DFT results

Compound & Symmetry & Case & Theory & Volume [Å³ per atom] \\
\hline
S2 Se1 Zn3 & Cm, monoclinic & Cm order & Stillinger-Weber (force field) & 21.0 \\
gold aluminum selenide AuAlSe$_{2}$ & P-3m1, trigonal & - & MACE-MPA-0 (machine-learned potential) & 20.7 \\